First-principles data

| formula | case | method | remark | result |
|---|---|---|---|---|
| reaction CH3C(CH2)CH2* → tmm* + H* on Al/Ru-terminated RuAl(110) | tmm: trimethylenemethane | rev-vdW-DF2 | this method missed its lab check; a stray imaginary mode, so a lower structure may lie near | activation barrier relative to the adsorbed reactant 0.60 eV |
| reaction Al(N(CH3)2)3* → Al(N(CH3)2)2* + N(CH3)2* on Al/Ni-terminated NiAl(110) precovered with 3.0 (Cp) per nm² | supercell area of 1.64 nm² | RPBE//rev-vdW-DF2 | the layer rearranges into a higher form than its reference, and a lower one may exist; the reactant is unbound in this method, so this means little | activation barrier relative to the adsorbed reactant 1.84 eV |
| elementary step RuOF4* → RuF4* + O* on NH-covered Ru(0001) with 7.9 preadsorbed NH per nm² | supercell area of 1.02 nm² | rev-vdW-DF2 | this method missed its lab check on clean surfaces' barriers; the layer rearranges into a higher form than its reference, and a lower one may exist | activation barrier relative to the adsorbed reactant 0.64 eV; apparent activation barrier, referenced to the gas-phase reactant -3.66 eV; change in transition-state energy from the clean surface, with both energies relative to the gas 0.89 eV |
| Rh(CH2CHCH2)3* → Rh(CH2CHCH2)2(CH2CHCH)* + H* on Rh(111) with 5.1 × 10¹⁴ H atoms/cm² present beforehand | supercell area of 1.57 nm² | rev-vdW-DF2 | this method missed its lab check on clean surfaces' barriers; the barrier may be far too high, as the path may not begin at the reactant's lowest pose; the barrier may be too low, as DFT didn't follow the whole path | activation barrier relative to the adsorbed reactant 1.05 eV |
| elementary step MoO2I2* → MoOI2* + O* on NH-covered Mo(110) with 10.7 preadsorbed NH per nm² | supercell area of 1.12 nm² | r2SCAN+rVV10//rev-vdW-DF2 | the same calculation in rev-vdW-DF2 missed its lab check on clean surfaces' barriers; the layer rearranges into a higher form than its reference, and a lower one may exist; the saddle has no imaginary mode on a rigid slab | activation barrier relative to the adsorbed reactant 0.35 eV |
| reaction Co(tmeda)Cl2* → CoCl2* + tmeda* on Co/Si-terminated CoSi(100) precovered with 14.1 Si per nm² | 1.56 nm² cell, tmeda: tetramethylethylenediamine | r2SCAN+rVV10//rev-vdW-DF2 | the same calculation in rev-vdW-DF2 missed its lab check on clean surfaces' barriers; the surface itself rearranges; an adsorbed state may be short-lived; a lower path, on which other bonds change too, may exist; only an estimate, as no saddle converged; the slab's lower magnetic state isn't used; further bonds break past the saddle | activation barrier relative to the adsorbed reactant 1.08 eV |
| the reaction Si2H6* → 2 SiH3* on Ru/Si-terminated CsCl-type RuSi(110) precovered with 6.2 CO per nm² | 0.97 nm² cell | rev-vdW-DF2 | this method missed its lab check on clean surfaces' barriers; an adsorbate has partly split; an adsorbed state may be short-lived; it may split as it lands | activation barrier relative to the adsorbed reactant 0.65 eV |
| decomposition of *HCOOH to *HCO and *OH on CH2CHCH2-modified Ir(211) (CH2CHCH2 coverage 1.8 nm⁻²) | supercell area of 1.09 nm² | r2SCAN+rVV10//rev-vdW-DF2 | the same calculation in rev-vdW-DF2 missed its lab check on clean surfaces' barriers | activation barrier relative to the adsorbed reactant 0.51 eV; transition-state energy relative to the separately adsorbed products 1.33 eV; change in transition-state energy from the clean surface, with both energies relative to the gas 0.08 eV |
| the reaction Si2Cl6* → 2 SiCl3* on Si/Ti-terminated C54-TiSi2(131) (axes a < b < c) | - | optB88-vdW//rev-vdW-DF2 | the same calculation in rev-vdW-DF2 missed its lab check; the path may rise further; only an estimate, as no saddle converged | activation barrier relative to the adsorbed reactant 0.44 eV; apparent activation barrier, referenced to the gas-phase reactant -0.86 eV |
| reaction Rh(CH2CHCH2)(CO)2* → Rh(CH2CHCH)(CO)2* + H* on Si-terminated MnP-type RhSi(011) (axes b < a < c) precovered with 12.6 H per nm² | supercell area of 1.58 nm² | optB88-vdW//rev-vdW-DF2 | the same calculation in rev-vdW-DF2 missed its lab check on clean surfaces' barriers; the layer rearranges into a higher form than its reference, and a lower one may exist | activation barrier relative to the adsorbed reactant 2.01 eV; apparent activation barrier, referenced to the gas-phase reactant 0.52 eV; change in transition-state energy from the clean surface, with both energies relative to the gas 1.85 eV |
| AlI2* → AlI* + I* step on the (001) face of Al/Cu-terminated η2-CuAl, indexed with b < c < a | - | rev-vdW-DF2 | this method missed its lab check | activation barrier relative to the adsorbed reactant 0.14 eV |
| reaction SiH3N(CH3)2* → SiH2N(CH3)2* + H* on Si-terminated CoSi2(111) precovered with 3.4 acac per nm² | 1.49 nm² cell, acac: acetylacetonate | RPBE//rev-vdW-DF2 | the surface itself rearranges; the layer rearranges into a lower form than its reference; an adsorbed state may be short-lived; it may split as it lands; the layer has a lower arrangement that the search missed; counts from the reactant's rearranged layer; the top may be too high, as its layer is in a higher form than the reactant's; the reactant is unbound in this method, so this means little | activation barrier relative to the adsorbed reactant 2.96 eV |
| the reaction AlH(acac)* → Al(acac)* + H* on Al/Cu-terminated θ-CuAl2(101) | acac: acetylacetonate | optB88-vdW//rev-vdW-DF2 | the same calculation in rev-vdW-DF2 missed its lab check | activation barrier relative to the adsorbed reactant 0.86 eV |
| the reaction PtF4* → PtF3* + F* on Si-terminated PtSi(011) (axes b < a < c) precovered with 12.7 Pt per nm² | 1.58 nm² cell | RPBE//rev-vdW-DF2 | the surface itself rearranges; the layer rearranges into a lower form than its reference; an adsorbed state may be short-lived; the layer has a lower arrangement that the search missed; counts from the reactant's rearranged layer; the top may be too high, as its layer is in a higher form than the reactant's; the layer is metastable; the top lies below the separated reactants or products | activation barrier relative to the adsorbed reactant -0.20 eV |
| reaction Zr(CH3)(Cp)* → Zr(Cp)* + CH3* on Al-terminated D023-ZrAl3(110) | - | optB88-vdW//rev-vdW-DF2 | the same calculation in rev-vdW-DF2 missed its lab check | activation barrier relative to the adsorbed reactant 0.44 eV |
| Rh(CH2CHCH2)(CO)2* → Rh(CH2CHCH)(CO)2* + H* on Al/Rh-terminated RhAl(110) with 2.0 preadsorbed CH3CH(CH2)CH3 per nm² | supercell area of 1.01 nm² | rev-vdW-DF2 | this method missed its lab check on clean surfaces' barriers; the layer rearranges into a higher form than its reference, and a lower one may exist; the barrier may be too high, as the path starts above the reactants' lowest state | activation barrier relative to the adsorbed reactant 0.96 eV |
| reaction Ni(CO)4* → Ni(CO)3* + CO* on Ni-terminated δ-Ni2Si(100) (axes b < a < c) precovered with 5.7 CH3 per nm² | supercell area of 1.05 nm² | optB88-vdW//rev-vdW-DF2 | the same calculation in rev-vdW-DF2 missed its lab check on clean surfaces' barriers; the layer rearranges into a higher form than its reference, and a lower one may exist; it may split as it lands; the saddle is mainly another motion than the bond's breaking | activation barrier relative to the adsorbed reactant 0.34 eV |
| the reaction MoI4* → MoI3* + I* on Si-terminated tetragonal MoSi2(112) precovered with 16.9 Si per nm² | 1.24 nm² cell | r2SCAN+rVV10//rev-vdW-DF2 | the same calculation in rev-vdW-DF2 missed its lab check on clean surfaces' barriers; the surface itself rearranges; the layer rearranges into a lower form than its reference; the layer has a lower arrangement that the search missed; counts from the reactant's rearranged layer | activation barrier relative to the adsorbed reactant 0.26 eV |
| elementary step *NH2 → *NH + *H over Sc/Si-terminated ScSi(010) (lattice parameters ordered c < a < b) | - | r2SCAN+rVV10//rev-vdW-DF2 | the same calculation in rev-vdW-DF2 missed its lab check | activation barrier relative to the adsorbed reactant 2.09 eV |
| elementary step NiCl2* → NiCl* + Cl* on NiSi(111) (Ni/Si termination) precovered with 6.9 Cl nm⁻² | supercell area of 1.16 nm² | rev-vdW-DF2 | this method missed its lab check on clean surfaces' barriers; the layer rearranges into a higher form than its reference, and a lower one may exist; the saddle has no imaginary mode on a rigid slab | activation barrier relative to the adsorbed reactant 0.54 eV; transition-state energy relative to the separately adsorbed products 1.00 eV |
| the reaction TiF3* → TiF2* + F* on Si/Ti-terminated Ti5Si3(0001) | - | optB88-vdW//rev-vdW-DF2 | the same calculation in rev-vdW-DF2 missed its lab check; the program warned about an electronic state | activation barrier relative to the adsorbed reactant 0.59 eV |
| dissociation of adsorbed Si2H6 into adsorbed SiH3SiH2 and H on the Br-covered, Si-terminated NbSi2(10-12) surface (6.5 Br nm⁻²) | supercell area of 1.53 nm² | optB88-vdW//rev-vdW-DF2 | the same calculation in rev-vdW-DF2 missed its lab check on clean surfaces' barriers; the surface itself rearranges; an adsorbed state may be short-lived; the saddle has no imaginary mode on a rigid slab; DFT didn't follow the whole path | activation barrier relative to the adsorbed reactant 0.81 eV |
| splitting of chemisorbed CHNH into adsorbed HCN and a hydrogen adatom on Al-terminated Ni2Al3(10-11) | - | r2SCAN+rVV10//rev-vdW-DF2 | the same calculation in rev-vdW-DF2 missed its lab check | activation barrier relative to the adsorbed reactant 2.00 eV |